First-principles data

- 4H-carborundum, point defect Ru_Si, at the 2b Wyckoff position with 4 C nearest neighbours, average distance 1.89 Å: r²SCAN with HSE06 band edges (remark: a charge may not be stable) most positive thermodynamically stable charge state 2 e
- O vacancy holding one H in amorphous In-Ga oxide (In:Ga = 2:1), q = +1, H bound to 3 In at 1.90/2.29/2.33 Å, closest H···O contact 2.61 Å: r2SCAN (remark: a learned potential made the glass; this method's wavenumbers just missed their lab check) frequency of the highest harmonic H mode 1156 cm⁻¹, net atomic charge of H from Bader analysis -0.48 e
- diffusion of the Ni self-interstitial along the metastable form of the coincidence interface of NiAl(110) with N-terminated wurtzite AlN(000-1), 8:11 coincidence cell, rotation angle 12.4°, AlN strained by 3.7% and -2.7%: PBEsol (remark: the same calculation in r2SCAN missed its lab check; an idealized interface; the defect's lowest form includes an antisite, and might come apart; the clean interface may be only metastable) energy change on moving the defect from bulk NiAl to the boundary (negative if energetically favourable) -3.80 eV
- monoclinic hafnium(IV) oxide, point defect P_Hf, off-centre P configuration, q = -1, n_def = 1 × 10^20 cm^-3, phonon–electron scattering omitted, directional avg.: r²SCAN + T-matrix and Boltzmann transport (remark: this method missed its lab check on dopants that give free carriers; the defect's scattering is probably a little low; the host's anharmonic force constants fit less well than usual) κ_lat at 300 K with boundary scattering (L = 20 nm) 4.67 W/m-K, κ_lat at 300 K with boundary scattering (L = 100 nm) 7.04 W/m-K, κ_lat at 300 K with boundary scattering (L = 1000 nm) 9.72 W/m-K